| compound | symmetry | system | theory | energy of adsorption of NH<sub>3</sub> from the D4-corrected HSE06 hybrid functional [eV] |
|---|---|---|---|---|
| Ag1 Hf1 S2 Sc1 Se2 (110) surface | P4<sub>1</sub>22, tetragonal | slab: large | the study of adsorption in HSE06+D4 (starting from r²SCAN's structures) | -1.33 |